Crystal; Space group; System; Theory; Result
pyrite-type PdAs2; -; (001) slab, slab thickness = 12.2 Å; DFT (PBE); work function Φ 4.95 eV
Mg2Na2SbAs; Pmma; -; DFT (PBEsol); "length of lattice vector a 6.374 Å; b-axis length 6.350 Å; lattice parameter c 7.384 Å; ρ_calc 3.236 g/cm^3; nearest-neighbor distance averaged over all atoms 2.848 Å; shortest interatomic distance d_min 2.690 Å"